{"compound": "Cs3NbO4", "space_group": "Imm2", "system": "+1.5% (001) biaxial strain", "method": "mBJ", "computed bandgap energy [eV]": 5.70}
{"compound": "LaYSbP", "space_group": "R3m", "method": "DFT (PBEsol)", "density of states N(E) averaged over approximately EF ± 0.2 eV [states/eV per atom]": 0.186, "mean carrier speed at the Fermi energy [10⁵ m/s]": 5.577, "isotropic shear modulus μ (Hill approximation) [GPa]": 39.64, "E_Hill [GPa]": 100.4, "elastic tensor component C11 [GPa]": 117.4, "elastic tensor component C12 [GPa]": 38.66}
{"compound": "cubic lanthanum ferrite", "space_group": "Pm-3m", "method": "hybrid DFT (HSE06)", "remark": "doubtful: it includes the strain energy of another functional's geometry", "relative total energy (P4/mbm phase taken as zero) [meV/atom]": 54.36}
{"compound": "Sr2MgBi2", "space_group": "Cmc21", "method": "DFT (r2SCAN)", "V/N [A^3/atom]": 35.9}
{"compound": "C16H24Br4CuN2", "space_group": "C2", "method": "rVV10", "V/N [A^3/atom]": 11.1}
{"compound": "Ba2MnSe4", "space_group": "Fmmm", "method": "DFT (PBEsol)", "remark": "not the ground state", "density of states N(E) averaged over approximately EF ± 0.4 eV [states/eV per atom]": 0.612, "max. atomic spin moment ms [Bohr magnetons]": 2.956}
{"compound": "Zr3TiS", "space_group": "Pm-3m", "method": "DFT (r2SCAN)", "ρ [g/cm^3]": 5.278, "average nearest-neighbour interatomic distance [angstrom]": 2.604, "length of lattice vector a [angstrom]": 4.809, "⟨d⟩ from the S site to its 6 NNs [angstrom]": 2.405}
{"compound": "FeIr4In3", "space_group": "P4/mmm", "system": "+2.4% biaxial strain in the (001) plane", "method": "DFT-LDA", "remark": "doubtful", "magnetocrystalline anisotropy K per atom (K > 0 for an easy axis) [meV/atom]": 0.327, "MAE per unit volume (positive for easy-axis anisotropy) [MJ/m³]": 3.381}
{"compound": "MnPd5", "space_group": "Amm2", "method": "DFT (PBEsol)", "length of lattice vector a [angstrom]": 4.470, "unit-cell parameter b [angstrom]": 8.179, "c-axis lattice parameter [angstrom]": 4.739, "ρ [g/cm^3]": 11.25, "average nearest-neighbour interatomic distance [angstrom]": 2.718}
{"compound": "molybdenum disulfide", "space_group": "P63mc", "method": "LDA (VWN)", "density of states N(E) averaged over approximately EF ± 0.2 eV [states/eV per atom]": 0.406}
{"compound": "Hf6PtAl2", "space_group": "P-62m", "system": "uniaxially strained by +0.8% along [1-100]", "method": "DFT-LDA", "density of states N(E) averaged over approximately EF ± 0.2 eV [states/eV per atom]": 0.908}
{"compound": "Cs2SnBrCl3I2", "space_group": "Amm2", "method": "hybrid DFT (HSE06)", "total energy with respect to the Fmm2-ordered phase [meV/atom]": 2.925}
{"compound": "Cs4MgCdSn2", "space_group": "C2/m", "method": "PET-MAD-S 1.6+D3(BJ) (machine-learned potential)", "heat of formation [eV/atom]": -0.26}
{"compound": "Hg3Zn3Se4Te2", "space_group": "Cm", "system": "+1.6% (100) biaxial strain", "method": "DFT (r2SCAN)", "computed smallest direct gap [eV]": 0.237}
{"compound": "sodium chromate", "space_group": "R-3", "system": "+0.5% (0001) biaxial strain", "method": "DFT-LDA", "computed smallest direct gap [eV]": 2.909}
{"compound": "iron metagermanate", "space_group": "Cmcm", "method": "DFT (r2SCAN)", "magnetic moment [μB per atom]": 0.80}
{"compound": "Ba2BiBr", "space_group": "R-3m", "system": "-2% biaxial strain in the (0001) plane", "method": "hybrid DFT (HSE06)", "computed bandgap energy [eV]": 1.34}
{"compound": "Al7PAs6", "space_group": "R3m", "method": "MACE-MPA-0 (machine-learned potential)", "V/N [A^3/atom]": 23.0}
{"compound": "Fe7Co2Al3", "space_group": "Cm", "method": "PBEsol+DMFT", "largest long-lived d-shell local moment in the paramagnetic state [Bohr magnetons]": 2.237, "maximum instantaneous local moment of a d shell [Bohr magnetons]": 2.554}
{"compound": "Fe2PtPd4Ni5", "space_group": "Pm", "method": "MACE-MPA-0 (machine-learned potential)", "bulk modulus K [GPa]": 187}
{"compound": "CaRhO6Br", "space_group": "P312", "system": "constrained to the SrRhO6Br lattice", "method": "MS2", "directionally averaged hole effective mass (harmonic mean) [m0]": 1.987}
{"compound": "LaMnIn5", "space_group": "P4/mmm", "system": "-0.5% (100) biaxial strain", "method": "DFT (PBEsol)", "density of states N(E) averaged over approximately EF ± 0.2 eV [states/eV per atom]": 0.628, "spin polarisation near the Fermi level [%]": -29.88, "max. atomic spin moment ms [Bohr magnetons]": 2.810, "strain energy [meV/atom]": 0.729, "⟨σ∥⟩ (tension positive) [GPa]": -0.696}
{"compound": "AgCu2BiF8", "space_group": "I-4", "system": "-3.6% uniaxial strain along [110], other dimensions held", "method": "DFT (r2SCAN)", "average nearest-neighbour interatomic distance [angstrom]": 1.959, "shortest Cu–X distance (X in the first shell) [angstrom]": 1.889, "d_max from Cu to its first coordination shell [angstrom]": 1.902}
{"compound": "strontium indium sulfide", "space_group": "I422", "method": "hybrid DFT (HSE06)", "elastic tensor component C33 [GPa]": 109.0, "elastic tensor component C44 [GPa]": 14.26, "isotropic Poisson ratio (VRH)": 0.259, "longitudinal sound speed in the polycrystalline material [km s⁻¹]": 3.695, "S-wave velocity of the polycrystalline material [km s⁻¹]": 2.108, "Debye temperature from elastic constants [K]": 234.4}